Simulation summary

ZrTa₂Ti₃ (P4/mmm)
functional: PBEsol+DMFT
largest persistent d-electron local moment in the paramagnet: 0.283 μB
largest instantaneous d-shell magnetic moment: 1.655 μB
quasiparticle mass enhancement: 1.137